Computed values

- TiMo2Ga2 (P4/mbm), (100) surface, 10.0 Å film: DFT-HSE06 near-Fermi-level density of states (DOS, window half-width ≈ 0.2 eV) 0.517 states/eV per atom
- LaAuGaAl2 (Imm2), (100) surface, 4.3 Å film: SCAN+rVV10 (remark: doubtful) near-Fermi-level density of states (DOS, window half-width ≈ 0.2 eV) 0.500 states/eV per atom
- PdV2S2Se4 (C2/m), sheet, 2 layers: DFT (LDA) near-Fermi-level density of states (DOS, window half-width ≈ 0.2 eV) 0.290 states/eV per atom
- Ti₃VC₂N₂ (010) surface (C2/m), 6.0 Å thick: mBEEF (remark: doubtful: the average over energy may be far from the value at the Fermi level itself, and can even change the other way) near-Fermi-level density of states (DOS, window half-width ≈ 0.2 eV) 0.468 states/eV per atom
- Ca₃Ag₂Zn (101) surface (P4/mmm), 3.4 Å thick: DFT-r2SCAN (remark: doubtful) near-Fermi-level density of states (DOS, window half-width ≈ 0.2 eV) 0.855 states/eV per atom
- PtGe₂ (111) surface (Fm-3m), 10.4 Å thick: TM near-Fermi-level density of states (DOS, window half-width ≈ 0.2 eV) 0.400 states/eV per atom
- Ba5Ca (P-62m), (10-10) surface, 12.8 Å film: r2SCAN+SOC (remark: doubtful: the cells may differ in a second way, such as a distortion that only some of them made, so their differences needn't come from the stated change) near-Fermi-level density of states (DOS, window half-width ≈ 0.2 eV) 1.659 states/eV per atom
- MgTiAuAg (110) surface (F-43m), 9.1 Å thick: GAM near-Fermi-level density of states (DOS, window half-width ≈ 0.2 eV) 0.936 states/eV per atom
- Nb₂MoNi (110) surface (P4/mmm), 4.5 Å thick: DFT-PBEsol near-Fermi-level density of states (DOS, window half-width ≈ 0.2 eV) 0.864 states/eV per atom
- face-centered cubic Pt (001) surface, 9.8 Å thick: DFT-r2SCAN near-Fermi-level density of states (DOS, window half-width ≈ 0.2 eV) 1.680 states/eV per atom
- Sc₄PS₄ (110) surface (I4/m), 5.8 Å thick: DFT-r2SCAN near-Fermi-level density of states (DOS, window half-width ≈ 0.2 eV) 0.605 states/eV per atom
- Hf5In (P4/mmm): DFT-r2SCAN near-Fermi-level density of states (DOS, window half-width ≈ 0.2 eV) 1.027 states/eV per atom
- HfZrS₂Te₂ (C2/m), isolated sheet, N = 3 layers: r2SCAN+SOC near-Fermi-level density of states (DOS, window half-width ≈ 0.2 eV) 0.118 states/eV per atom
- PtAuGa₂, (110) thin film, film thickness ~9 Å, plane indexed on the ordered lattice, In replacing the outermost Ga atoms: HSEsol (remark: doubtful) near-Fermi-level density of states (DOS, window half-width ≈ 0.2 eV) 0.410 states/eV per atom
- Pd₂Al (001) surface (Pnma), 7.8 Å thick: mTASK near-Fermi-level density of states (DOS, window half-width ≈ 0.2 eV) 0.310 states/eV per atom
- Mg₄IrCu₂, (0001) thin film, film thickness ~14 Å, plane indexed on the ordered lattice, In replacing the outermost Mg atoms: v2-sregTM near-Fermi-level density of states (DOS, window half-width ≈ 0.2 eV) 0.445 states/eV per atom
- Ti₄BiN₂S (11-20) surface (P-6m2), 6.4 Å thick: BEEF-vdW near-Fermi-level density of states (DOS, window half-width ≈ 0.2 eV) 0.698 states/eV per atom
- Ru₃Ir (Imm2): DFT (LDA) near-Fermi-level density of states (DOS, window half-width ≈ 0.2 eV) 0.817 states/eV per atom, average Fermi velocity 5.798 10⁵ m/s
- PtCoGe, (010) thin film, film thickness ~9 Å, plane indexed on the ordered lattice, Ni replacing the outermost Co atoms: DFT-PBEsol near-Fermi-level density of states (DOS, window half-width ≈ 0.2 eV) 0.759 states/eV per atom, DOS spin polarization near E_F -0.62 %, maximum local spin moment 0.078 Bohr magnetons
- ordered Sn₀.₂Ge₀.₈ (I4₁/a): rMS-RPBEl near-Fermi-level density of states (DOS, window half-width ≈ 0.2 eV) 0.011 states/eV per atom
- Mg₅Rh₄In (P4/mmm): HISS near-Fermi-level density of states (DOS, window half-width ≈ 0.2 eV) 0.298 states/eV per atom
- CuInGa₃ (P2₁/m): DFT-r2SCAN near-Fermi-level density of states (DOS, window half-width ≈ 0.2 eV) 0.301 states/eV per atom
- Hf4AuGeN2 (P-6m2): DFT (LDA) near-Fermi-level density of states (DOS, window half-width ≈ 0.2 eV) 0.365 states/eV per atom
- HfCrSi (100) surface (Pnma), 13.3 Å thick: BLYP near-Fermi-level density of states (DOS, window half-width ≈ 0.2 eV) 0.689 states/eV per atom, DOS spin polarization near E_F 0.95 %, maximum local spin moment 3.155 Bohr magnetons
- Sr₅AgO₆ (010) surface (C2/m), 5.3 Å thick: r2SCAN+D4 near-Fermi-level density of states (DOS, window half-width ≈ 0.2 eV) 0.309 states/eV per atom
- Co₂NiTe₆ (P-31m), isolated sheet, number of layers: 1: vdW-DF (remark: doubtful: the k-mesh, or the interpolation on it, may be too coarse) near-Fermi-level density of states (DOS, window half-width ≈ 0.2 eV) 0.453 states/eV per atom
- GeSbTe3 (P21/m): DFT-HSE06 (remark: doubtful) near-Fermi-level density of states (DOS, window half-width ≈ 0.2 eV) 0.468 states/eV per atom
- TiTe₂ (P6₃mc), isolated sheet, number of layers: 1: vdW-DF-cx near-Fermi-level density of states (DOS, window half-width ≈ 0.2 eV) 0.487 states/eV per atom
- CuGeAsSe (R3m): DFT-HSE06 near-Fermi-level density of states (DOS, window half-width ≈ 0.2 eV) 0.035 states/eV per atom
- UFeSi (010) surface (Pnma), 5.8 Å thick: DFT-PBEsol near-Fermi-level density of states (DOS, window half-width ≈ 0.2 eV) 1.824 states/eV per atom
- ordered LaGa₀.₅Al₂.₅ (010) surface (Amm2), 13.2 Å thick: DFT-HSE06 (remark: doubtful) near-Fermi-level density of states (DOS, window half-width ≈ 0.2 eV) 0.366 states/eV per atom
- Au₂Al, (110) thin film, ~10 Å thick, outermost Au replaced by Hg: DFT-PBEsol (remark: doubtful) near-Fermi-level density of states (DOS, window half-width ≈ 0.2 eV) 0.267 states/eV per atom